Simulation summary

Calculations on Si2CO6 (C2) (-1% uniaxial strain along [010]) with DFT-PBE yield a conduction-band effective mass of 0.53 m0.